First-principles data

compound; space group; case; functional; remark; result
RhSi; P213; unsupported nanowire of diameter 1.04 nm with its axis along [111], made, 54 atoms/cell, cell formula Rh27Si27, 300 K, I ∥ wire axis; DFT-r2SCAN; "not checked against measurements; partly reconstructed from the ideal cut"; "conductance in the ballistic limit 0.900 G₀; ballistic Landauer conductance per cross-sectional area G/A 0.0815 ×10¹⁵ S/m²; ballistic conductance per unit area normalised by its bulk value 0.816; ratio of electrical conductivity to that of the bulk for a common constant relaxation time 0.147"
O-deficient, Sc-doped monoclinic Hf0.5Zr0.5O2 (P21/c), 18.8% of cation sites holding Sc and 4.69% of O sites empty for charge neutrality; -; fully relaxed, single Hf13Zr13Sc6O61 SQS; r2SCAN+rVV10; not checked against measurements; average ion-clamped dielectric constant ε∞ 4.59
C; Fd-3m; point defect O_C, charge -2, atom: C with 1 O at 1.37 Å and 3 C at 1.51 to 1.59 Å, 1.4 Å from the defect; r2SCAN ΔSCF; such values missed their lab check; "C 1s core-level shift relative to the perfect crystal -0.22 eV; C 1s initial-state CLS vs. defect-free bulk -0.22 eV; final-state contribution to the C 1s core-level shift relative to the perfect crystal 0.00 eV"
MoBr2 on B-precovered Mo(110) (23.2 B/nm²); -; surface cell area 1.12 nm²; rev-vdW-DF2; -; "shortest Mo–B bond length between adsorbate and surface 2.19 Å; shortest Mo_ads–Mo_surf distance 3.01 Å; shortest Br–B bond length between adsorbate and surface 2.08 Å; longest Mo–Br bond in the adsorbed species 2.78 Å"
a Ga dangling bond (backed by three N) near the interface of SiO2 on the polar faces of GaN; -; 0.7 Å into the GaN from interface 1, the Ga face, (0001), of GaN against SiO2, total charge +1, reaction: Ga-H + H on an anion → bare Ga + H2; HSE06 + transition-state theory with a kT/h prefactor; "one path at one site in one model; not checked against measurements"; "log10 of the ZPE-corrected forward rate constant in s⁻¹ at 125 °C 8.8; log10 of the ZPE-corrected forward rate constant in s⁻¹ at 400 °C 10.7"
PF adsorbate on Ir(111); -; -; rev-vdW-DF2; this method missed its lab check; formation energy referenced to gas-phase HF, PH3 and H2 -2.70 eV
NH3 adsorbed on Si(100)-(2×1), with one Br on each dimer atom; -; coverage 0.85 per nm², intact; r2SCAN+rVV10; -; "shortest non-bonded adsorbate N to surface Br distance 3.40 Å; largest change in d(N–H) from the free to the adsorbed molecule 0.001 Å"
bare Cu(111) surface; -; "reaction Ru(EtCp)2 → C14H17Ru* + H* (by C-H scission; Ru(EtCp)2 = bis(ethylcyclopentadienyl)ruthenium) at a full inhibitor layer of butanethiol (bound by BuSH → C4H9S* + ½ H2; 6.1 per nm²), less one molecule per cell,, supercell area 1.48 nm², p_gas = 10 Pa"; transition-state theory on rev-vdW-DF2//r2SCAN+rVV10; "not checked against measurements; an unconfirmed saddle; assumes that the H is carried off; with estimated vibrations"; "log10(net TOF / s⁻¹) at 150 °C, without competing reactions -22.1; log10(net TOF / s⁻¹) at 250 °C, without competing reactions -18.0; log10(net TOF / s⁻¹) at 350 °C, without competing reactions -15.1"
formation of Al* and Br* from AlBr* on an Al3Ti(110) slab with Al termination; -; -; RPBE//rev-vdW-DF2; -; "activation energy from the adsorbed reactant 0.66 eV; saddle-point energy with respect to the gaseous reactant -1.14 eV"
dissociative electron capture by Pt(PF3)4 in the gas phase giving Pt(PF3)3 + PF3⁻; -; -; r2SCAN-D4//ωB97X-D3(BJ); not checked against measurements; thermochemical threshold Eth(0 K) 1.58 eV
free-standing 2H-phase MoSe2 monolayer with one Se atom replaced by NH; -; -; DFT-HSE06; not checked against measurements; formation energy when neutral (from N2 gas, H2 gas and solid Se) 0.19 eV
IrAl; Pm-3m; unsupported nanowire of diameter 1.17 nm with its axis along [100], made, Al12Ir12 per period, 24 atoms in total; PBEsol on rescaled r2SCAN geometries; not checked against measurements; "E − E_bulk per atom at 0 K 0.745 eV/atom; effective surface energy γ_eff at 0 K (excess energy per nominal area) 2.61 J/m^2"
amorphous InGaZnO4 of low density (5.24 g/cm³); -; "O atom (bonded to 2 In and 1 Ga; 3.46 Å from the defect) at an O vacancy (charge 0; the missing O was bonded to 2 In and 1 Zn; nearest metals In at 1.8 Å, Zn at 2.1 Å, In at 2.5 Å, Ga at 3.1 Å and Ga at 3.6 Å)"; HSE06 on r2SCAN geometries; "such values missed their lab check; a learned potential made the glass"; oxygen-17 quadrupolar coupling C_Q 5.28 MHz
GaFCl⁻ + H dissociation channel of electron attachment to an isolated GaHFCl molecule; -; -; PBE0-D3(BJ)//ωB97X-D3(BJ); not checked against measurements; thermochemical threshold Eth(0 K) 0.28 eV
structurally distorted (100)-oriented cubic TaN with a bare surface; -; "Cl atom (bonded to Hf, and to Ta of the surface; one of 4 alike) of intact adsorbed HfCl4, adsorption density 0.65 nm⁻²"; PBEsol ΔSCF on r2SCAN+rVV10 geometries; "its lab check passed, but had no case like this; the thin slab distorts; the surface is metastable, as it has a lower form; the slab is probably too thin, so it may be 0.4 eV off"; Cl 2p3/2 core-level binding energy (CLBE, Fermi-level reference, aligned to one measured peak) 199.84 eV
bare Ru(0001) surface; -; (tert-butyl)(dimethylamino)dimethylsilane adsorbed, supercell area 1.01 nm², p_gas = 10 Pa; transition-state theory on rev-vdW-DF2//r2SCAN+rVV10; this method missed its lab check on desorption; log10(θ) at adsorption-desorption equilibrium for the intact molecule, 250 °C, reactions ignored -6.5
MoF6* + SiI3* → MoF5* + SiFI3* on Mo3Si(110) (Si termination); -; -; rev-vdW-DF2; "this method missed its lab check; further bonds break past the saddle"; barrier height from the separately adsorbed reactants 1.39 eV
O vacancy in the vicinity of the a-Al2O3/a-HfO2 interface; -; 0.9 Å into the amorphous HfO2 from interface 1, total charge +1, reaction: H in the O vacancy → the vacancy + H on a nearby anion; r2SCAN + harmonic transition-state theory; "one path at one site in one model; an end point may not be fully relaxed; only H's modes are counted, with one too many at the saddle; no tunnelling; not checked against measurements"; "forward H/D kinetic isotope effect at 125 °C 0.8; forward H/D kinetic isotope effect at 400 °C 0.9; H/D KIE for the reverse step at 125 °C 1.6; H/D KIE for the reverse step at 400 °C 1.3"
t-ZrO2:Ca (P42/nmc) with 3.12% Ca on the cation sublattice and 1.56% charge-compensating V_O on the O sublattice; -; epitaxially strained to the (111) plane of the polar phase at -3% biaxial strain, in its own lowest-energy orientation, single Zr31CaO63 SQS; r2SCAN+rVV10; the tetragonal cell is distorted, and is tetragonal only on average; "density ρ 5.865 g/cm^3; effective polar optical phonon frequency 256 cm^-1"
amorphous mixed oxide of indium, gallium and zinc in the atomic proportions 1:2:1; -; O atom (bonded to 2 In and 1 Ga at 1.79 to 2.20 Å), undefected host, quenched structure no. 1; r2SCAN with semicore states; "such values missed their lab check; a learned potential made the glass"; oxygen-17 quadrupolar coupling C_Q 5.58 MHz
bare m-ZrO2(-111) surface; -; Cl atom (bonded to 2 Zr of the surface) of reacted SiCl4 (split into Cl3Si (on O and Zr) and Cl (on Zr)), adsorption density 0.75 nm⁻²; r2SCAN on r2SCAN+rVV10 geometries; other products may be lower; "Cl Bader charge (ground state) -0.72 e; Cl Bader charge (core-hole state, incl. hole charge) 0.00 e; Bader electron gain ΔN of the adsorbate in response to core ionization (overestimates the transferred charge) 0.23"
Ge–Si bond oxidation by aqueous HO2⁻ in the Ge(OSiH3)(SiH3)2-SiH3 cluster model of native-oxide-covered SiGe; -; microsolvated by 3 additional H2O, c(etchant) = 1 mol/L, oxidation in multiple steps; ωB97M-V/SMD//B3LYP-D4; "this method missed its lab check; the change with temperature is unreliable; ωB97M-V's barriers for Ge and SiGe are far above those from measured etch rates"; "Gibbs free energy barrier at 80 °C (largest rise from the reactants or any preceding minimum) 31.1 kJ/mol; lg(k/s⁻¹) per bond from Eyring theory at 80 °C and c(etchant) = 1 mol/L 8.3"
gas-phase reaction SiH3Me → SiH3 + Me; -; -; a collision-limit estimate on ωB97M-V//PBE0-D3(BJ); not checked against measurements; "log₁₀ of the upper-bound high-pressure-limit rate coefficient in s⁻¹ at 200 °C -23.3; log₁₀ of the upper-bound high-pressure-limit rate coefficient in s⁻¹ at 300 °C -16.1; log₁₀ of the upper-bound high-pressure-limit rate coefficient in s⁻¹ at 400 °C -11.0"
a-Si3N4 with 4.3 NH2/nm² and 4.3 NH/nm²; -; "reaction Mo(CO)6 → MoC6O6(NH2)* (in which the surface's Si-N bond parts, with what it took from the surface in brackets) at a full inhibitor layer of trichloro(propyl)silane (bound by Si(nPr)Cl3 + H* → SiC3H7Cl2* + HCl; 2.6 per nm²), less one molecule per cell,, supercell area 1.16 nm², p_gas = 10 Pa"; transition-state theory on ωB97M-V//r2SCAN+rVV10; "not checked against measurements; from a constrained structure, not a true saddle; its edge-sharing tetrahedra may be unusually reactive; one patch of a glass that a learned potential made; the product can fall back, so it assumes a further step that takes 1 s; the slab has a lower form; with estimated vibrations"; "log10(net TOF / s⁻¹) at 150 °C, without competing reactions -20.8; log10(net TOF / s⁻¹) at 250 °C, without competing reactions -17.6; log10(net TOF / s⁻¹) at 350 °C, without competing reactions -16.8"